Calculated properties

* zinc-blende gallium monophosphide (F-43m), point defect Cr_Ga, spin-3/2 defect with charge 0 in a roughly C_3v configuration: HSE06 total chromium spin population 3.31 electrons, total gallium spin population 0.10 electrons, total phosphorus spin population -0.41 electrons